## tetragonal Ba-Li-Zn compound Ba4LiZn (P4/mmm, #123)
HSE results
second-order elastic constant C33: 17.26 GPa
second-order elastic constant C44: 7.95 GPa
VRH Poisson's ratio: 0.265
longitudinal wave velocity of the polycrystalline aggregate: 2.305 km/s
polycrystalline shear wave velocity: 1.304 km/s
Debye temperature from elastic constants: 118.7 K

## Ba2TlTaO6 (Fm-3m)
DD-r2SCANH results
calculated minimum direct band gap: 4.865 eV

## tetragonal barium cadmium telluride (Ba4CdTe5) (I4/mmm, #139), at the lattice parameters of Ba4SrTe5
GGA-PBEsol results
calculated minimum direct band gap: 0.785 eV

## monoclinic MgGa2Se2Te2 (C2, #5)
GGA-PBEsol results
average electron effective mass: 0.17 mₑ

## chalcopyrite BeSiAs2
r²SCAN results
formation energy per atom: -0.30 eV atom⁻¹

## cubic Ca-Sc-Zn-Ga compound CaScZnGa (F-43m, #216)
SCAN+rVV10 results
formation energy per atom: -0.44 eV atom⁻¹

## tetragonal Ti-Ru-Al compound TiRu5Al4 (P4/mmm, #123)
r²SCAN results
volume per atom: 13.5 Å^3/atom

## rhombohedral cadmium mercury telluride (Cd3HgTe4) (R3m, #160), uniaxially strained by +0.75% along [1-100]
GGA-PBEsol results
lowest ω_opt(Γ) (< 0 if imaginary): 19.86 cm⁻¹

## B19 MoIr (Pmma, #51)
HSEsol results
remark: without LO-TO splitting
highest-frequency Γ mode without LO–TO splitting: 232 cm⁻¹

## AgBiSCl2 (Cmcm)
r²SCAN results
formation energy per atom: -0.75 eV atom⁻¹

## LuBrI2 (P21/m), +1.5% biaxial strain in the (010) plane, other dimensions held
r²SCAN results
calculated minimum direct band gap: 2.982 eV

## monoclinic Ti4SiGe3 (Cm, #8)
PET-MAD-S 1.6 (machine-learned potential) results
formation energy per atom: -0.67 eV atom⁻¹

## rhombohedral In2Ga3P2Sb3 (R3m, #160)
WC results
remark: doubtful: it includes the strain energy of another functional's geometry
formation energy per atom: -0.11 eV atom⁻¹

## Sc3As2S (Immm), -1% biaxial strain in the (100) plane
r²SCAN results
lowest ω_opt(Γ) (< 0 if imaginary): 123.0 cm⁻¹

## trigonal lanthanum scandium copper oxide (LaScCu2O4) (P-3m1, #164)
HSE results
calculated minimum direct band gap: 3.679 eV

## orthorhombic yttrium cobalt ruthenium phosphide (Y2Co3RuP4) (C222, #21)
r²SCAN results
ρ: 6.780 g/cm3
mean nearest-neighbour distance: 2.377 Å
a-axis length: 5.471 Å
b-axis length: 9.487 Å
cell length c: 5.469 Å
mean separation ⟨d⟩ between cobalt and its 4 closest neighbors: 2.244 Å

## monoclinic MgPbCdO2ICl (Cm, #8)
GGA-PBEsol results
Voigt–Reuss–Hill shear modulus: 14.58 GPa
polycrystalline Young's modulus (Hill): 38.55 GPa
VRH Poisson's ratio: 0.322
longitudinal wave velocity of the polycrystalline aggregate: 3.031 km/s
polycrystalline shear wave velocity: 1.553 km/s

## BaCu2 (Fd-3m)
PET-OMAD-S (machine-learned potential) results
formation energy per atom: 0.21 eV atom⁻¹

## rhombohedral calcium lanthanum tantalum oxide (Ca2LaTaO6) (R-3, #148)
MACE-MPA-0 (machine-learned potential) results
Voigt–Reuss–Hill shear modulus: 60.36 GPa
polycrystalline Young's modulus (Hill): 155.7 GPa
second-order elastic constant C11: 230.1 GPa
second-order elastic constant C12: 101.9 GPa
second-order elastic constant C13: 69.29 GPa
second-order elastic constant C33: 185.3 GPa

## IrAl2 (Immm)
DFT-LDA results
volume per atom: 13.7 Å^3/atom

## cubic Y-Ti-Pt-Pd compound YTiPtPd (F-43m, #216)
GGA-PBEsol results
volume per atom: 18.0 Å^3/atom

## rhombohedral strontium indium oxide (Sr3In4O9) (R32, #155)
GGA-PBEsol results
remark: doubtful
hole effective mass (harmonic mean over directions): 2.048 mₑ

## triclinic calcium aluminum gallium oxide (CaAlGa3O7) (P1, #1), under uniaxial strain of +2% in the [010] direction, other dimensions fixed
r²SCAN results
lowest ω_opt(Γ) (< 0 if imaginary): 88.64 cm⁻¹

## hexagonal W-Ni compound WNi2 (P6/mmm, #191)
HSE results
formation energy per atom: 0.13 eV atom⁻¹